Task: estimate the PBE result for a monoclinic gallium oxide(100) slab (6.0 Å film).
Answer: ionization potential 7.0 eV

Task: estimate the PBE result for a tetragonal KCsF2(110) slab (P4/mmm) (11.7 Å film).
Answer: ionization potential 5.3 eV

Q: What does PBEsol give for the (010) surface of Al5PAs3Sb (Imm2) (8.2 Å film)?
A: The ionization potential is 4.9 eV.

Task: estimate the rev-vdW-DF2 result for a sheet of PbO (Pmn21) (1 layer).
Answer: ionization potential 4.9 eV